Computed values

Ti₂RuAl₅ in #65 by rev-vdW-DF2 → formation energy -0.46 eV/atom